With rev-vdW-DF2//r2SCAN+rVV10, we obtain for W(NtBu)2(NMe2)2 adsorbed on a free monolayer of MoS2, with one top S in 16 missing (0.72 intact molecules per nm²) (remark: not checked against measurements; the gap nearly closes, so it's sensitive to the cell and method) an adsorption energy (negative if bound) of -0.85 eV.

With optB88-vdW//rev-vdW-DF2, we obtain for Si3H8 adsorbed on Si-terminated C54-TiSi2(111) precovered with 3.9 (Cp) per nm² (slab area 1.82 × 10⁻¹⁴ cm² per cell) (remark: the same calculation in rev-vdW-DF2 missed its lab check on clean surfaces; it may split as it lands; the layer has a lower arrangement that the search missed) an adsorption energy E_ads (negative = bound) of -0.63 eV.

With vdW-DF2, we obtain for HNMe2-adsorbed clean Ni(100) slab (1.04 intact molecules per nm²) (remark: the same calculation in r2SCAN+rVV10 missed its lab check) an adsorption energy (negative if bound) of -1.02 eV.

With optB88-vdW//rev-vdW-DF2, we obtain for (CH3)3CNH2(ads) on CH2CHCH2-precovered Ir(111) with a CH2CHCH2 areal density of 2.9 × 10^14 cm⁻² (slab area 1.03 × 10⁻¹⁴ cm² per cell) (remark: the same calculation in rev-vdW-DF2 missed its lab check on clean surfaces) an adsorption energy E_ads (negative = bound) of -1.14 eV and a change in adsorption energy relative to the clean surface (positive = weaker binding) of 0.48 eV.

With optB88-vdW//rev-vdW-DF2, we obtain for H2 adsorbed on Al-terminated D023-ZrAl3(110) (remark: the same calculation in rev-vdW-DF2 missed its lab check) an adsorption energy E_ads (negative = bound) of -0.07 eV.

With optB88-vdW//rev-vdW-DF2, we obtain for I* on Rh(111) with 9.9 pre-adsorbed F* per nm² (slab area 1.01 × 10⁻¹⁴ cm² per cell) (remark: the same calculation in rev-vdW-DF2 missed its lab check on clean surfaces) an adsorption energy E_ads (negative = bound) of -2.88 eV and a change in adsorption energy relative to the clean surface (positive = weaker binding) of 0.43 eV.

Calculations on GaMe3 adsorbed on AlN(0001), with OH on three in four of the top Al atoms and H2O on the rest (1.00 intact molecules per nm²) with r2SCAN+rVV10 (remark: not checked against measurements; the slab has an unscreened polarization field; the surface is metastable, as it has a lower form; a bond of the surface opens) yield an adsorption energy (negative if bound) of -0.88 eV.

Calculations on ZnF2 on the (111) surface of platinum with RPBE//rev-vdW-DF2 (remark: the same calculation in rev-vdW-DF2 missed its lab check) yield an adsorption energy E_ads (negative = bound) of -0.42 eV and a reaction energy of formation from solid zinc, gaseous HF and gaseous H2 of -0.26 eV.

With HSE06-D3//r2SCAN+rVV10, we obtain for CoCp2 adsorbed on bare GaAs(110) (coverage 0.74 per nm², intact) (remark: the same calculation in r2SCAN+rVV10 missed its lab check) an adsorption energy (negative if bound) of -1.05 eV.

Calculations on H2 on PtSi(011) (axes b < a < c), Si termination, precovered with 12.7 Pt per nm² (slab area 1.58 × 10⁻¹⁴ cm² per cell) with optB88-vdW//rev-vdW-DF2 (remark: the same calculation in rev-vdW-DF2 missed its lab check on clean surfaces; the surface itself rearranges; the layer rearranges into a lower form than its reference; it may split as it lands; the layer is metastable) yield an adsorption energy E_ads (negative = bound) of -0.05 eV.

With HSE06-D3//r2SCAN+rVV10, we obtain for CF2 adsorbed at a fluorinated α-Al2O3(0001) surface carrying 5.1 singly coordinated and 5.1 bridging F atoms per nm² (0.73 intact molecules per nm²) (remark: not checked against measurements) an adsorption energy (negative if bound) of -0.96 eV.

With rev-vdW-DF2, we obtain for Ru(PF3)5 adsorbed on Ru(0001) precovered with 5.7 NH per nm² (1.59 nm² cell) (remark: this method missed its lab check on clean surfaces) an adsorption energy E_ads (negative = bound) of -0.57 eV and a change in adsorption energy relative to the clean surface (positive = weaker binding) of -0.07 eV.

With ωB97M-V//r2SCAN+rVV10, we obtain for RuCp2 adsorbed on α-quartz SiO2(10-10) with 7.6 vicinal silanols per nm² (0.76 intact molecules per nm²) (remark: the same calculation in r2SCAN+rVV10 missed its lab check) an adsorption energy (negative if bound) of -0.65 eV.

Calculations on an atom of iodine bound to the silicon-terminated (10-12) face of NbSi2 already covered with 16.9 niobium atoms per square nanometer (slab area 1.53 × 10⁻¹⁴ cm² per cell) with RPBE//rev-vdW-DF2 (remark: the same calculation in rev-vdW-DF2 missed its lab check on clean surfaces; the surface itself rearranges; the layer rearranges into a lower form than its reference; the layer is metastable) yield an adsorption energy E_ads (negative = bound) of -3.71 eV and a change in adsorption energy relative to the clean surface (positive = weaker binding) of -1.46 eV.

Calculations on CoCp2 adsorbed on fluorinated rutile SnO2(110), with 4.7 terminal F and 4.7 bridging F per nm² (coverage 0.78 per nm², intact) with RPBE-D3//r2SCAN+rVV10 (remark: not checked against measurements; a self-trapped state could be lower; the gap nearly closes, so it's sensitive to the cell and method; depends on the slab's thickness) yield an adsorption energy (negative if bound) of -3.42 eV.

With r2SCAN+rVV10//rev-vdW-DF2, we obtain for AlH3 adsorbed on Al-terminated Al3Ta(110) precovered with 17.9 Ta per nm² (slab area 1.4 × 10⁻¹⁴ cm² per cell) (remark: the same calculation in rev-vdW-DF2 missed its lab check on clean surfaces; an adsorbed state may be short-lived) an adsorption energy E_ads (negative = bound) of -4.49 eV and a change in adsorption energy relative to the clean surface (positive = weaker binding) of -2.05 eV.

With RPBE//rev-vdW-DF2, we obtain for NiCl2 adsorbed on the Si-terminated (111) face of NiSi2 after preadsorption of 5.2 CH3 species per nm² (slab area 1.15 × 10⁻¹⁴ cm² per cell) (remark: the same calculation in rev-vdW-DF2 missed its lab check on clean surfaces; an adsorbed state may be short-lived; it may split as it lands) an adsorption energy E_ads (negative = bound) of -1.64 eV and a change in adsorption energy relative to the clean surface (positive = weaker binding) of 0.51 eV.

With HSE06-D3//r2SCAN+rVV10, we obtain for the BCl3/NiO(100) adsorption system with a bare substrate (0.73 intact molecules per nm²) (remark: not checked against measurements; no Hubbard U) an adsorption energy (negative if bound) of -2.46 eV.

Calculations on pyridine adsorbed on hydroxylated tetragonal SrTiO3(001), SrO-ended, with 3.3 OH that bridge two Sr and 3.3 lattice OH per nm² (coverage 0.83 per nm², intact) with HSE06-D3//r2SCAN+rVV10 (remark: not checked against measurements; the real surface's reconstruction is left out; the surface is metastable, as it has a lower form) yield an adsorption energy (negative if bound) of -0.86 eV.

With RPBE//rev-vdW-DF2, we obtain for MoF5 on Si-terminated Mo3Si(110) with 17.7 preadsorbed Si atoms per nm² (slab area 1.35 × 10⁻¹⁴ cm² per cell) (remark: the same calculation in rev-vdW-DF2 missed its lab check on clean surfaces; the surface itself rearranges; the search may have missed a lower arrangement of the layer) an adsorption energy E_ads (negative = bound) of -0.68 eV.

With RPBE-D3//r2SCAN+rVV10, we obtain for SiMe3(NMe2) adsorbed on graphite(0001) (coverage 0.77 per nm², intact) (remark: not checked against measurements) an adsorption energy (negative if bound) of -0.57 eV.

Calculations on F2 adsorbed on OH/H2O-terminated GaN(0001), 3 OH and 1 H2O per 4 top Ga atoms (0.95 intact molecules per nm²) with HSE06-D3//r2SCAN+rVV10 (remark: not checked against measurements; the slab has an unscreened polarization field; the surface is metastable, as it has a lower form; at best metastable, as a reacted form is lower in r2SCAN+rVV10) yield an adsorption energy (negative if bound) of 0.20 eV.

With rev-vdW-DF2, we obtain for SiCl4_ad on the CoSi(100) facet terminated by both Co and Si and already bearing CH2CHCH2 at a surface density of 3.4 nm⁻² (slab area 1.17 × 10⁻¹⁴ cm² per cell) (remark: this method missed its lab check on clean surfaces) an adsorption energy E_ads (negative = bound) of -0.37 eV.

With ωB97M-V//r2SCAN+rVV10, we obtain for SiHCl3/hydroxylated wz-ZnO(0001) with a bridging OH coverage of 5.6 nm⁻² (0.92 intact molecules per nm²) (remark: not checked against measurements; the slab has an unscreened polarization field; at best metastable, as a reacted form is lower in r2SCAN+rVV10; a bond of the surface opens) an adsorption energy (negative if bound) of -1.79 eV.